Relaxed structures from a DFT study of these cases:
- an O vacancy with added H and F near the interface of Si4O5N2 on Si(001)
- an O vacancy near the interface of Si4O5N2 on Si(001)

They can include metastable forms and reference structures, such as a clean host or a free molecule. Learned potentials proposed many of the starting structures, and made any amorphous part.

A periodic cell (FH7N22O53Si154, charge +2), relaxed in r2SCAN:
237
Lattice="11.5491 0 0 0 11.5491 0 -0.5436 -0.5228 28.8671" pbc="T T T"
O 10.909 7.299 0.171
O 0.397 11.345 0.313
O 3.309 11.328 0.347
Si 10.301 11.416 0.494
Si 2.193 3.547 0.644
Si 9.293 3.843 0.588
O 5.154 6.018 0.606
Si 4.952 11.252 0.632
Si 4.576 7.529 0.664
Si 5.199 3.276 0.826
Si 9.464 7.444 1.008
Si 2.274 7.586 1.019
Si 1.846 11.349 1.128
Si 9.559 1.784 1.817
O 5.55 8.068 1.859
Si 5.472 5.229 2.046
Si 1.787 5.52 2.019
Si 9.548 9.579 1.962
Si 5.49 1.456 2.149
Si 1.833 1.828 2.242
Si 9.37 5.518 2.242
Si 5.535 9.659 2.301
Si 1.819 9.418 2.39
Si 7.587 1.717 3.27
Si 11.348 1.857 3.416
Si 7.385 5.602 3.427
Si 11.402 5.553 3.424
Si 7.619 9.652 3.397
Si 3.642 5.549 3.502
Si 11.334 9.458 3.515
Si 3.696 1.721 3.633
Si 3.688 9.567 3.751
Si 7.497 3.647 4.737
Si 7.496 7.61 4.707
Si 7.583 -0.067 4.826
Si 11.355 7.494 4.805
Si 11.361 11.448 4.79
Si 3.695 3.683 4.919
Si 11.376 3.704 4.861
Si 3.696 7.505 4.871
Si 3.645 11.448 5.066
Si 9.408 7.527 6.128
Si 9.474 -0.107 6.2
Si 1.744 3.682 6.236
Si 5.644 3.67 6.214
Si 9.414 3.702 6.162
Si 1.733 7.53 6.18
Si 5.638 7.552 6.18
Si 5.664 11.427 6.235
Si 1.665 11.434 6.259
Si 5.645 5.624 7.549
Si 9.417 5.63 7.537
Si 1.709 9.468 7.53
Si 9.445 9.468 7.502
Si 1.724 1.785 7.615
Si 5.63 1.779 7.603
Si 9.455 1.801 7.57
Si 1.742 5.628 7.573
Si 5.617 9.472 7.551
Si 3.68 1.759 8.922
Si 3.697 5.635 8.91
Si 7.534 5.632 8.946
Si 11.352 5.636 8.919
Si 3.648 9.489 8.865
Si 7.543 9.468 8.902
Si 11.356 9.478 8.894
Si 7.546 1.773 8.952
Si 11.362 1.781 8.956
Si -0.176 -0.166 10.293
Si 3.664 -0.17 10.267
Si 7.534 -0.17 10.282
Si -0.177 3.705 10.287
Si 3.685 3.688 10.263
Si 7.53 3.706 10.297
Si -0.177 7.585 10.269
Si 3.661 7.593 10.252
Si 7.529 7.567 10.294
Si 5.587 -0.17 11.619
Si 1.764 3.666 11.628
Si 5.594 3.689 11.636
Si 9.461 3.662 11.641
Si 1.745 7.564 11.646
Si 9.471 7.596 11.64
Si 5.574 7.652 11.62
Si 1.764 -0.17 11.659
Si 9.449 -0.169 11.651
Si 9.507 5.628 12.902
Si 5.529 5.695 12.882
Si 5.594 1.733 12.977
Si 9.42 1.739 13.019
Si 1.74 1.754 13.029
Si 1.747 5.597 12.966
Si 1.808 9.47 13.056
Si 5.643 9.54 13.084
Si 9.437 9.497 13.062
Si 7.52 5.782 14.065
Si -0.159 5.453 14.334
Si 3.646 5.662 14.341
Si -0.209 1.676 14.382
Si 7.484 1.716 14.377
Si 3.695 1.784 14.361
Si -0.152 9.447 14.362
Si 3.735 9.508 14.469
Si 7.559 9.631 14.519
Si 7.319 3.85 15.279
Si -0.14 7.452 15.588
Si 7.546 7.559 15.608
Si 3.679 3.729 15.716
Si -0.217 -0.236 15.805
Si 3.733 -0.077 15.805
Si 11.195 3.537 15.808
Si 3.845 7.561 15.836
Si 7.619 -0.013 16.058
Si 9.019 3.852 16.778
Si 5.637 4.427 16.825
Si 9.477 7.09 16.833
Si 1.8 7.175 16.777
Si 1.728 0.048 17.039
H 1.7 1.688 16.987
Si 1.718 3.375 16.971
Si 5.815 6.782 16.973
Si 5.576 -0.026 17.297
N 9.267 5.425 17.418
Si 9.661 -0.059 17.497
O 8.285 2.748 17.802
H 1.765 6.142 17.846
O 5.334 10.092 18.13
N 5.637 1.328 18.445
O 6.032 3.937 18.368
O 10.241 1.115 18.521
O 6.263 6.943 18.534
N 9.81 7.605 18.469
O 9.48 10.202 18.466
Si 6.887 2.578 18.639
O 1.985 3.591 18.552
Si 9.681 5.963 18.976
Si 1.822 -0.066 19.438
O 3.295 8.694 19.384
O 11.086 5.329 19.456
Si 9.38 8.918 19.462
Si 4.401 9.913 19.466
N 3.546 -0.123 19.588
Si 4.537 1.288 19.824
Si 7.122 7.026 19.921
Si 10.83 1.339 20.042
N 1.02 1.466 19.971
N 7.783 8.63 20.01
O 7.394 2.289 20.132
Si 1.924 2.993 20.085
N 8.46 5.881 20.14
N 1.156 10.034 20.187
Si 2.043 8.535 20.444
O 1.284 7.068 20.465
N 3.479 2.483 20.607
O 5.371 9.635 20.724
O 7.521 -0.343 20.788
Si 0.415 5.666 20.784
O 10.326 9.056 20.819
O 10.514 0.025 20.911
O 10.136 2.535 20.885
O 1.34 4.288 20.95
H 6.115 6.807 20.957
Si 6.97 9.704 21.053
Si 7.049 1.144 21.256
Si -0.193 10.251 21.262
N 5.366 1.113 21.364
Si 9.004 5.629 21.758
F 2.664 8.645 21.887
N 10.752 5.866 22.022
H 2.912 0.471 22.106
Si 3.886 1.568 22.114
Si 9.257 2.66 22.28
O 8.617 4.14 22.256
O 8.018 1.612 22.457
O 8.085 6.7 22.547
O 7.249 9.249 22.589
O 0.411 10.449 22.752
Si 7.202 7.802 23.332
O 5.622 7.397 23.39
O 10.205 2.415 23.552
O 3.951 2.025 23.668
Si 10.968 6.169 23.724
H 1.229 4.696 23.779
O 10.812 7.755 24.062
Si 0.986 10.912 24.233
H 7.068 4.375 24.343
N 0.864 5.468 24.322
O 2.509 -0.072 24.384
O 9.641 5.545 24.441
O 3.223 8.075 24.395
O 0.08 0.591 24.747
Si 4.699 7.495 24.719
Si 3.577 1.025 24.946
N 7.834 7.747 24.923
Si 10.472 1.684 24.972
N 7.109 4.948 25.175
N 0.876 9.486 25.157
Si 8.384 6.081 25.323
Si 10.899 8.758 25.346
O 4.91 0.258 25.443
O 4.594 6.011 25.4
O 9.786 9.925 25.418
O 9.18 0.929 25.59
Si 2.193 8.505 25.584
N 5.38 8.609 25.841
O 10.927 2.833 25.995
Si 1.349 5.554 25.985
Si 7.06 8.825 26.047
N 7.271 10.546 26.032
O 3.024 1.946 26.152
Si 5.736 5.134 26.18
Si 8.896 11.019 26.237
O 1.793 7.082 26.253
O 2.475 4.468 26.405
Si 5.937 -0.088 26.669
O 10.859 7.918 26.72
O 2.957 9.386 26.693
N 5.1 3.66 26.802
N 8.87 6.144 26.948
Si 3.403 3.286 27.02
N 0.007 5.264 27.03
Si 4.457 9.098 27.19
O 6.498 1.289 27.315
Si -0.405 3.633 27.372
O 6.294 6.022 27.432
Si 10.455 6.515 27.434
O 7.464 8.373 27.561
O 9.237 11.019 27.829
Si 6.087 2.745 27.931
N 5.107 10.534 27.901
Si 7.627 6.786 27.953
O 0.728 2.822 28.185
O 4.385 7.887 28.241
O 9.916 3.627 28.391
O 7.443 3.439 28.476
H 1.203 7.327 28.539
N 3.193 2.982 28.74

A periodic cell (FH7N22O53Si154), relaxed in r2SCAN:
237
Lattice="11.5491 0 0 0 11.5491 0 -0.5436 -0.5228 28.8671" pbc="T T T"
O 10.91 7.291 0.173
O 0.395 11.334 0.302
O 3.305 11.315 0.332
Si 10.299 11.408 0.493
Si 2.192 3.539 0.634
Si 9.295 3.833 0.595
O 5.143 6.012 0.6
Si 4.947 11.237 0.635
Si 4.567 7.523 0.665
Si 5.2 3.27 0.83
Si 9.465 7.438 1.012
Si 2.265 7.585 1.02
Si 1.844 11.339 1.123
Si 9.555 1.774 1.817
O 5.539 8.056 1.861
Si 5.463 5.223 2.044
Si 1.78 5.513 2.005
Si 9.544 9.573 1.962
Si 5.482 1.445 2.141
Si 1.829 1.818 2.226
Si 9.361 5.511 2.243
Si 5.525 9.651 2.3
Si 1.814 9.416 2.39
Si 7.577 1.712 3.268
Si 11.348 1.85 3.412
Si 7.375 5.603 3.426
Si 11.397 5.552 3.422
Si 7.609 9.648 3.397
Si 3.631 5.551 3.498
Si 11.329 9.452 3.519
Si 3.687 1.717 3.628
Si 3.682 9.563 3.754
Si 7.487 3.645 4.735
Si 7.487 7.605 4.712
Si 7.573 -0.069 4.827
Si 11.347 7.49 4.811
Si 11.353 11.445 4.792
Si 3.684 3.681 4.909
Si 11.371 3.699 4.853
Si 3.686 7.502 4.874
Si 3.633 11.449 5.062
Si 9.399 7.523 6.137
Si 9.466 -0.104 6.203
Si 1.734 3.681 6.234
Si 5.628 3.673 6.207
Si 9.409 3.701 6.155
Si 1.725 7.529 6.188
Si 5.628 7.549 6.188
Si 5.651 11.432 6.235
Si 1.657 -0.112 6.263
Si 9.409 5.62 7.542
Si 1.699 9.471 7.535
Si 9.435 9.47 7.507
Si 1.712 1.789 7.619
Si 5.615 1.786 7.6
Si 9.445 1.806 7.572
Si 1.734 5.623 7.578
Si 5.637 5.618 7.554
Si 5.606 9.476 7.551
Si 3.668 1.771 8.928
Si 7.529 1.8 8.946
Si 3.686 5.631 8.917
Si 11.345 5.63 8.927
Si 3.639 9.496 8.87
Si 7.53 9.476 8.905
Si 11.346 9.483 8.901
Si 11.352 1.793 8.964
Si 7.523 5.612 8.95
Si -0.187 -0.156 10.299
Si 3.651 -0.16 10.271
Si 7.515 -0.141 10.266
Si -0.185 3.706 10.311
Si 3.676 3.69 10.283
Si 7.52 3.7 10.335
Si -0.186 7.585 10.27
Si 3.648 7.594 10.251
Si 7.519 7.557 10.273
Si 5.579 -0.149 11.614
Si 9.422 -0.134 11.636
Si 5.572 7.636 11.603
Si 9.447 7.587 11.621
Si 1.754 -0.163 11.669
Si 1.758 3.676 11.656
Si 5.575 3.698 11.679
Si 9.456 3.676 11.679
Si 1.735 7.57 11.652
Si 5.501 5.713 12.917
Si 9.522 5.65 12.933
Si 5.559 1.726 13.019
Si 1.743 5.612 12.984
Si 5.644 9.535 13.036
Si 9.381 9.511 12.994
Si 9.439 1.742 13.057
Si 1.739 1.756 13.051
Si 1.788 9.478 13.064
Si 7.513 5.802 14.069
Si -0.246 9.473 14.287
Si -0.183 1.689 14.438
Si 7.475 1.731 14.383
Si 3.663 1.765 14.432
Si -0.147 5.526 14.377
Si 3.626 5.709 14.39
Si 3.773 9.49 14.433
Si 7.538 9.623 14.495
Si 7.316 3.872 15.288
Si -0.118 7.543 15.576
Si 7.521 7.568 15.624
Si 3.642 3.76 15.726
Si -0.185 -0.275 15.801
Si 3.663 -0.155 15.835
Si 11.247 3.59 15.82
Si 3.736 7.591 15.869
Si 7.602 -0.02 16.038
Si 9.049 3.873 16.752
Si 5.614 4.447 16.817
Si 9.498 7.131 16.808
Si 1.705 8.236 16.907
H 1.788 1.755 17.009
Si 1.737 3.251 17.006
Si 5.754 6.815 16.968
Si 1.717 10.697 17.047
Si 5.553 -0.055 17.282
N 9.294 5.451 17.396
Si 9.665 -0.079 17.456
O 8.293 2.775 17.783
H 1.475 7.587 18.218
O 5.375 10.076 18.168
N 5.64 1.322 18.42
O 6.026 3.939 18.358
O 10.211 1.104 18.491
O 6.263 6.949 18.528
N 9.828 7.619 18.464
O 9.479 10.205 18.465
Si 6.891 2.582 18.604
O 1.978 3.681 18.576
Si 9.709 5.978 18.952
Si 1.828 -0.17 19.359
O 11.107 5.345 19.46
O 3.378 8.66 19.496
Si 9.394 8.922 19.455
Si 4.439 9.909 19.501
N 3.557 -0.141 19.57
Si 4.536 1.277 19.79
N 1.046 1.41 19.857
Si 7.135 7.026 19.897
Si 10.86 1.305 19.98
Si 1.922 2.965 20.04
N 7.797 8.627 20.011
O 7.408 2.28 20.098
N 8.483 5.887 20.123
N 1.202 9.976 20.261
Si 2.091 8.486 20.508
N 3.475 2.459 20.593
O 1.348 7.005 20.564
O 7.561 -0.347 20.799
Si 0.439 5.623 20.795
O 10.326 9.048 20.828
O 5.405 9.667 20.774
O 10.561 0.004 20.877
O 10.179 2.498 20.858
O 1.312 4.214 20.98
H 6.147 6.801 20.952
Si 7.006 9.703 21.061
Si 7.063 1.144 21.225
N 5.38 1.11 21.336
Si -0.17 10.227 21.268
Si 9.022 5.614 21.732
N 10.763 5.846 22.025
F 2.682 8.603 21.967
H 2.934 0.433 22.096
Si 3.892 1.542 22.082
Si 9.291 2.634 22.24
O 8.656 4.118 22.227
O 8.033 1.612 22.43
O 8.098 6.657 22.562
O 7.295 9.23 22.597
O 0.37 10.45 22.787
Si 7.224 7.78 23.324
O 5.638 7.391 23.39
O 10.224 2.379 23.531
O 3.959 2.001 23.645
H 1.299 4.747 23.749
Si 10.973 6.15 23.718
O 10.812 7.738 24.063
Si 0.982 10.903 24.245
H 7.082 4.36 24.342
N 0.871 5.458 24.327
O 2.508 -0.085 24.386
O 3.232 8.051 24.41
O 9.66 5.524 24.461
Si 4.713 7.482 24.718
O 0.093 0.584 24.795
Si 3.584 1.015 24.927
N 7.842 7.727 24.924
Si 10.471 1.673 24.964
N 7.123 4.927 25.178
N 0.881 9.469 25.165
Si 8.396 6.064 25.325
Si 10.903 8.742 25.343
O 4.913 0.244 25.438
O 4.611 5.994 25.394
O 9.791 9.91 25.42
O 9.175 0.913 25.573
Si 2.199 8.489 25.591
N 5.388 8.595 25.843
O 10.894 2.833 25.992
Si 1.353 5.543 25.987
Si 7.069 8.81 26.042
N 7.273 10.532 26.029
O 3.035 1.942 26.133
Si 5.748 5.117 26.179
Si 8.898 11.008 26.232
O 1.8 7.069 26.267
O 2.485 4.461 26.402
Si 5.936 -0.103 26.667
O 10.86 7.904 26.72
O 2.966 9.375 26.693
N 5.108 3.647 26.8
Si 3.41 3.274 27.016
N 0.011 5.253 27.03
N 8.874 6.128 26.953
Si 4.465 9.085 27.192
O 6.496 1.276 27.312
Si -0.407 3.622 27.37
O 6.301 6.009 27.431
Si 10.458 6.503 27.437
O 7.472 8.361 27.558
O 9.236 11.016 27.824
Si 6.091 2.732 27.935
N 5.112 10.521 27.9
Si 7.632 6.774 27.956
O 0.737 2.808 28.163
O 4.391 7.87 28.237
O 9.93 3.621 28.408
O 7.457 3.421 28.462
H 1.199 7.328 28.538
N 3.197 2.97 28.731

A periodic cell (FH7N22O53Si154, charge +1, net moment 1 μB), relaxed in HSE06:
237
Lattice="11.5491 0 0 0 11.5491 0 -0.5436 -0.5228 28.8671" pbc="T T T"
O 10.912 7.285 0.171
O 0.39 11.343 0.331
O 3.301 11.315 0.354
Si 10.298 11.411 0.52
Si 9.294 3.827 0.599
O 5.149 6.021 0.622
Si 4.94 11.239 0.644
Si 2.193 3.552 0.659
Si 4.569 7.528 0.689
Si 5.184 3.281 0.84
Si 9.471 7.438 1.008
Si 2.269 7.577 1.048
Si 1.842 11.343 1.142
Si 9.562 1.777 1.837
O 5.542 8.063 1.88
Si 1.791 5.512 2.039
Si 9.551 9.569 1.974
Si 5.479 1.451 2.147
Si 5.463 5.228 2.059
Si 1.838 1.822 2.244
Si 9.37 5.511 2.244
Si 5.528 9.656 2.31
Si 1.815 9.416 2.402
Si 7.58 1.711 3.275
Si 11.355 1.851 3.427
Si 11.399 5.549 3.436
Si 7.384 5.598 3.433
Si 7.616 9.645 3.401
Si 3.641 5.552 3.521
Si 11.333 9.447 3.529
Si 3.696 1.717 3.644
Si 3.684 9.563 3.76
Si 7.495 3.64 4.742
Si 7.495 7.604 4.712
Si 7.581 -0.073 4.829
Si 11.354 7.487 4.817
Si 11.362 11.441 4.794
Si 3.698 3.679 4.926
Si 11.377 3.697 4.868
Si 3.694 7.505 4.883
Si 3.641 11.445 5.07
Si 9.406 7.521 6.136
Si 9.476 -0.113 6.201
Si 1.744 3.678 6.242
Si 5.644 3.667 6.221
Si 9.413 3.696 6.165
Si 1.732 7.525 6.191
Si 5.638 7.548 6.188
Si 5.66 11.421 6.234
Si 1.664 11.429 6.264
Si 9.418 5.623 7.541
Si 1.708 9.464 7.537
Si 9.446 9.464 7.507
Si 1.723 1.778 7.617
Si 5.63 1.767 7.601
Si 9.456 1.792 7.57
Si 1.745 5.623 7.581
Si 5.649 5.621 7.555
Si 5.618 9.469 7.554
Si 3.68 1.754 8.921
Si 7.545 1.766 8.944
Si 3.699 5.63 8.915
Si 7.535 5.626 8.95
Si 11.353 5.63 8.923
Si 3.649 9.486 8.867
Si 7.543 9.466 8.905
Si 11.356 9.475 8.9
Si 11.363 1.779 8.959
Si -0.176 -0.168 10.297
Si 3.664 -0.173 10.269
Si 7.534 -0.171 10.283
Si -0.175 3.699 10.29
Si 3.689 3.679 10.261
Si 7.533 3.688 10.284
Si -0.175 7.581 10.273
Si 3.662 7.59 10.254
Si 7.534 7.565 10.293
Si 5.587 -0.172 11.619
Si 1.77 3.669 11.627
Si 5.604 3.686 11.627
Si 9.452 3.66 11.629
Si 5.578 7.645 11.616
Si 9.471 7.593 11.64
Si 1.765 -0.176 11.663
Si 9.449 -0.17 11.654
Si 1.748 7.559 11.651
Si 9.513 5.616 12.888
Si 5.533 5.683 12.868
Si 5.596 1.734 12.973
Si 9.423 1.744 13.015
Si 1.745 1.755 13.024
Si 1.758 5.591 12.968
Si 1.807 9.467 13.065
Si 5.641 9.535 13.079
Si 9.44 9.496 13.061
Si 7.523 5.785 14.045
Si -0.163 5.471 14.316
Si 3.67 5.676 14.334
Si -0.204 1.683 14.376
Si 7.486 1.723 14.371
Si 3.698 1.786 14.358
Si -0.158 9.43 14.37
Si 3.741 9.487 14.474
Si 7.558 9.625 14.513
Si 7.319 3.862 15.27
Si -0.12 7.43 15.584
Si 7.54 7.549 15.597
Si 3.685 3.738 15.702
Si -0.214 -0.232 15.792
Si 3.735 -0.083 15.791
Si 11.198 3.555 15.786
Si 3.807 7.534 15.828
Si 7.618 -0.009 16.046
Si 9.023 3.865 16.763
Si 5.637 4.443 16.813
Si 9.485 7.094 16.805
Si 1.771 7.392 16.92
Si 1.731 0.053 17.026
H 1.713 1.698 16.968
Si 1.719 3.385 16.954
Si 5.796 6.798 16.958
Si 5.572 -0.014 17.288
N 9.278 5.431 17.413
Si 9.664 -0.047 17.482
O 8.283 2.753 17.779
H 1.761 6.254 17.88
O 5.34 10.114 18.135
N 5.632 1.343 18.43
O 6.035 3.942 18.353
N 9.794 7.62 18.446
O 10.242 1.118 18.52
O 1.977 3.592 18.537
O 6.278 6.961 18.516
O 9.478 10.216 18.451
Si 6.888 2.586 18.617
Si 9.681 5.986 18.963
Si 1.828 -0.055 19.427
O 3.324 8.707 19.41
Si 9.384 8.933 19.44
O 11.084 5.365 19.462
Si 4.413 9.936 19.469
N 3.551 -0.105 19.579
Si 4.537 1.307 19.807
Si 7.13 7.049 19.901
Si 10.837 1.338 20.035
N 1.024 1.474 19.96
N 7.791 8.652 20.007
O 7.4 2.287 20.106
Si 1.921 3.004 20.068
N 8.468 5.909 20.136
N 1.177 10.045 20.187
Si 2.061 8.545 20.446
O 1.299 7.081 20.486
N 3.474 2.493 20.598
O 5.384 9.667 20.726
O 7.529 -0.331 20.816
Si 0.419 5.687 20.782
O 10.341 9.065 20.789
O 10.533 0.025 20.905
O 10.144 2.521 20.896
O 1.337 4.301 20.934
H 6.123 6.834 20.942
Si 6.978 9.716 21.057
Si 7.047 1.161 21.242
Si -0.178 10.252 21.249
N 5.366 1.139 21.343
Si 9.011 5.646 21.748
F 2.667 8.654 21.894
N 10.758 5.886 22.023
H 2.92 0.471 22.093
Si 3.885 1.574 22.098
O 8.64 4.152 22.238
Si 9.257 2.666 22.279
O 8 1.644 22.448
O 8.078 6.697 22.549
O 7.244 9.242 22.588
O 0.411 10.437 22.747
Si 7.195 7.798 23.33
O 5.617 7.396 23.395
O 10.178 2.406 23.567
O 3.957 2.017 23.656
Si 10.963 6.175 23.726
H 1.247 4.728 23.761
O 10.806 7.756 24.08
Si 0.982 10.906 24.225
N 0.853 5.466 24.326
O 2.495 -0.056 24.375
H 7.07 4.376 24.352
O 9.633 5.553 24.436
O 3.224 8.057 24.406
O 0.062 0.574 24.733
Si 4.702 7.487 24.73
Si 3.577 1.026 24.938
N 7.82 7.746 24.923
Si 10.462 1.669 24.98
N 7.114 4.946 25.183
N 0.88 9.481 25.155
Si 8.381 6.088 25.322
O 4.897 0.244 25.443
O 4.609 6.004 25.407
Si 10.903 8.755 25.363
O 9.784 9.91 25.457
O 9.181 0.911 25.61
Si 2.191 8.491 25.588
N 5.373 8.602 25.854
O 10.932 2.807 26.007
Si 1.341 5.543 25.986
N 7.262 10.541 26.047
O 3.038 1.956 26.14
Si 7.052 8.821 26.053
Si 5.745 5.129 26.192
O 1.788 7.069 26.254
Si 8.889 11.008 26.267
O 2.472 4.463 26.401
Si 5.918 -0.098 26.676
O 10.878 7.907 26.73
O 2.953 9.366 26.698
N 5.101 3.662 26.815
N 8.875 6.154 26.942
Si 3.404 3.289 27.025
N -0.001 5.249 27.025
Si 4.45 9.086 27.206
O 6.464 1.283 27.319
Si -0.412 3.619 27.379
O 6.307 6.013 27.442
Si 10.459 6.507 27.436
O 7.461 8.367 27.561
Si 6.073 2.737 27.948
N 5.094 10.524 27.908
O 9.223 11.013 27.856
Si 7.636 6.785 27.954
O 0.716 2.828 28.209
O 4.376 7.885 28.264
O 9.896 3.612 28.378
O 7.435 3.404 28.501
H 1.206 7.293 28.56
N 3.186 2.987 28.739

A periodic cell (FH7N22O53Si154), relaxed in HSE06:
237
Lattice="11.5491 0 0 0 11.5491 0 -0.5436 -0.5228 28.8671" pbc="T T T"
O 10.908 7.296 0.167
O 3.298 11.322 0.349
O 0.386 11.35 0.324
Si 10.294 11.42 0.515
Si 2.19 3.56 0.648
Si 9.292 3.837 0.594
O 5.146 6.028 0.617
Si 4.938 11.249 0.638
Si 4.569 7.536 0.683
Si 5.18 3.29 0.831
Si 9.467 7.447 1.005
Si 2.269 7.581 1.044
Si 1.839 11.349 1.136
Si 9.56 1.786 1.833
O 5.548 8.071 1.868
Si 1.79 5.516 2.037
Si 9.549 9.578 1.971
Si 5.478 1.46 2.139
Si 5.46 5.235 2.054
Si 1.835 1.831 2.235
Si 9.367 5.519 2.241
Si 5.527 9.663 2.303
Si 1.812 9.422 2.395
Si 7.577 1.717 3.27
Si 11.354 1.858 3.422
Si 7.381 5.602 3.432
Si 11.397 5.553 3.435
Si 7.614 9.65 3.398
Si 3.64 5.556 3.52
Si 11.332 9.452 3.525
Si 3.693 1.724 3.636
Si 3.683 9.566 3.752
Si 7.494 3.643 4.743
Si 7.493 7.609 4.712
Si 7.58 -0.068 4.825
Si 11.352 7.492 4.817
Si 11.362 11.446 4.788
Si 3.698 3.681 4.925
Si 11.375 3.7 4.869
Si 3.694 7.511 4.881
Si 3.638 11.45 5.06
Si 9.404 7.526 6.138
Si 9.477 -0.11 6.194
Si 1.744 3.679 6.242
Si 5.643 3.666 6.224
Si 9.411 3.694 6.169
Si 1.732 7.529 6.19
Si 5.637 7.552 6.189
Si 5.656 11.424 6.226
Si 1.664 11.432 6.259
Si 9.417 5.625 7.542
Si 1.709 9.47 7.535
Si 9.446 9.473 7.507
Si 1.723 1.776 7.617
Si 5.628 1.761 7.601
Si 9.456 1.786 7.573
Si 1.744 5.625 7.58
Si 5.648 5.623 7.555
Si 5.616 9.478 7.553
Si 3.679 1.748 8.924
Si 7.542 1.748 8.947
Si 3.699 5.63 8.915
Si 11.354 5.629 8.924
Si 3.648 9.492 8.869
Si 7.541 9.482 8.904
Si 11.358 9.48 8.9
Si 11.364 1.775 8.961
Si 7.534 5.625 8.95
Si -0.172 -0.169 10.308
Si 3.661 -0.174 10.283
Si 7.531 -0.175 10.318
Si -0.172 3.695 10.289
Si 3.687 3.675 10.258
Si 7.53 3.674 10.271
Si -0.17 7.584 10.269
Si 3.662 7.594 10.251
Si 7.536 7.58 10.277
Si 9.444 3.644 11.613
Si 1.771 3.661 11.63
Si 5.606 3.673 11.618
Si 9.468 7.605 11.624
Si 5.586 7.657 11.602
Si 1.764 -0.178 11.683
Si 5.572 -0.176 11.655
Si 9.463 -0.17 11.681
Si 1.75 7.556 11.651
Si 9.495 5.615 12.837
Si 5.555 5.685 12.825
Si 5.573 1.744 13
Si 1.745 1.754 13.043
Si 9.448 1.754 13.038
Si 1.764 5.586 12.962
Si 1.805 9.456 13.077
Si 5.616 9.513 13.112
Si 9.458 9.482 13.082
Si 7.527 5.784 14.028
Si -0.205 5.453 14.253
Si 3.722 5.654 14.283
Si -0.184 1.702 14.423
Si 7.49 1.729 14.363
Si 3.678 1.788 14.405
Si -0.141 9.405 14.411
Si 3.709 9.445 14.527
Si 7.558 9.625 14.512
Si 7.344 3.866 15.265
Si -0.093 7.359 15.571
Si 7.543 7.548 15.586
Si 3.644 3.773 15.704
Si -0.186 -0.237 15.8
Si 3.71 -0.106 15.807
Si -0.268 3.606 15.807
Si 3.75 7.442 15.85
Si 7.623 -0.001 16.038
Si 9.071 3.875 16.739
Si 5.635 4.439 16.775
Si 9.5 7.091 16.783
Si 1.747 6.72 16.882
Si 5.79 6.788 16.936
Si 1.729 0.164 17.043
H 1.716 1.663 17.037
Si 1.729 4.287 16.997
Si 5.571 -0.01 17.271
N 9.285 5.439 17.415
Si 9.677 -0.028 17.465
O 8.301 2.765 17.752
O 5.354 10.129 18.144
H 1.567 7.299 18.226
O 6.044 3.951 18.323
N 5.645 1.355 18.407
N 9.787 7.644 18.425
O 9.468 10.243 18.443
O 10.243 1.136 18.511
O 1.991 3.701 18.516
O 6.28 6.965 18.497
Si 6.903 2.599 18.583
Si 9.69 6.015 18.953
Si 1.829 -0.03 19.394
O 3.331 8.738 19.425
Si 9.38 8.956 19.42
O 11.106 5.427 19.463
Si 4.416 9.968 19.47
N 3.557 -0.075 19.577
Si 4.538 1.341 19.773
N 1.034 1.521 19.945
Si 7.132 7.066 19.877
Si 10.856 1.373 20.014
Si 1.927 3.062 20.007
N 7.789 8.67 19.995
O 7.412 2.302 20.079
N 8.477 5.935 20.13
N 1.186 10.072 20.199
Si 2.078 8.586 20.471
N 3.48 2.536 20.558
O 1.316 7.12 20.57
O 5.385 9.693 20.733
O 7.531 -0.312 20.815
Si 0.434 5.718 20.795
O 10.334 9.097 20.774
O 10.549 0.064 20.896
O 10.146 2.55 20.88
O 1.34 4.331 20.94
H 6.133 6.849 20.927
Si 6.98 9.735 21.046
Si 7.044 1.186 21.217
Si -0.178 10.279 21.233
N 5.365 1.177 21.32
Si 9.012 5.663 21.737
F 2.704 8.719 21.911
N 10.754 5.903 22.027
H 2.903 0.524 22.068
Si 3.878 1.617 22.058
O 8.642 4.171 22.236
Si 9.257 2.682 22.257
O 7.995 1.668 22.429
O 8.079 6.701 22.558
O 7.25 9.254 22.58
O 0.386 10.45 22.749
Si 7.196 7.812 23.318
O 5.616 7.411 23.391
O 3.957 2.039 23.631
O 10.171 2.414 23.555
H 1.269 4.769 23.74
Si 10.958 6.186 23.723
O 10.801 7.767 24.085
Si 0.975 10.922 24.211
H 7.074 4.391 24.347
N 0.85 5.478 24.323
O 2.49 -0.038 24.358
O 9.638 5.562 24.447
O 3.221 8.067 24.404
O 0.06 0.589 24.738
Si 4.7 7.501 24.723
Si 3.576 1.048 24.907
N 7.816 7.761 24.918
Si 10.456 1.683 24.966
N 7.114 4.959 25.18
N 0.878 9.498 25.15
Si 8.379 6.105 25.316
O 4.891 0.261 25.429
O 4.609 6.018 25.402
Si 10.902 8.77 25.36
O 9.78 9.923 25.457
O 9.176 0.925 25.605
Si 2.187 8.505 25.582
N 5.369 8.616 25.849
O 10.921 2.823 25.997
Si 1.338 5.558 25.98
Si 7.048 8.835 26.046
N 7.257 10.556 26.041
O 3.039 1.976 26.116
Si 5.745 5.143 26.186
O 1.784 7.084 26.251
Si 8.885 11.023 26.26
O 2.471 4.482 26.4
Si 5.909 -0.084 26.662
O 10.877 7.927 26.732
O 2.949 9.377 26.694
N 5.1 3.677 26.809
N 8.871 6.172 26.938
Si 3.402 3.3 27.013
N -0.005 5.264 27.019
Si 4.446 9.098 27.199
O 6.457 1.295 27.309
Si -0.418 3.633 27.368
O 6.305 6.026 27.439
Si 10.456 6.523 27.431
O 7.454 8.382 27.557
Si 6.07 2.748 27.941
Si 7.633 6.801 27.949
N 5.089 10.538 27.898
O 9.217 11.027 27.852
O 0.712 2.842 28.197
O 4.372 7.895 28.256
O 9.894 3.625 28.374
O 7.434 3.412 28.494
H 1.209 7.292 28.555
N 3.183 2.993 28.726
